Computed values

| Crystal | Symmetry | System | Functional | Remark | Result |
|---|---|---|---|---|---|
| L10 AuCu | P4/mmm | -0.5% biaxial strain in the (001) plane | r²SCAN | without LO-TO splitting | maximum zone-center phonon frequency (no LO-TO splitting) 192 1/cm |
| L10 NiCu | P4/mmm | under uniaxial strain of +1% in the [100] direction | MEAM (force field) | - | frequency of the lowest Γ-point optical mode (negative values denote imaginary frequencies) 186.1 1/cm |
| L12 GaFe$_{3}$ | Pm$\bar{3}$m | - | GGA-PBEsol | - | DOS within ~0.2 eV of E$_{F}$ 0.517 states/eV per atom; average band velocity magnitude at E$_{F}$ 2.614 10⁵ m/s; near-E$_{F}$ spin polarization -10.69 %; polycrystalline shear modulus in the Voigt-Reuss-Hill approximation 65.79 GPa; E$_{Hill}$ 176.9 GPa; C11 217.1 GPa |
| InAg | P$\bar{6}$m2 | (0001) in-plane biaxial strain of +1.5% | r2SCAN+rVV10 | - | atomic volume 20.6 Å^3/atom |
| ordered Bi$_{2}$Se$_{1.5}$Te$_{1.5}$ | P2/m | - | PET-OMAD-S+D3(BJ) (machine-learned potential) | - | frequency of the lowest Γ-point optical mode (negative values denote imaginary frequencies) 40.61 1/cm |
| Al$_{2}$CuCo | P4/mmm | external pressure of 8 GPa | WC | - | theoretical VBM–CBM gap 0.00 eV |
| Sc$_{2}$YN$_{3}$ | C2/m | - | GGA-PBE | - | atomic volume 12.6 Å^3/atom |
| Ni$_{6}$PtFe | Pmm2 | - | LDA | - | magnetic moment 0.85 μB/atom |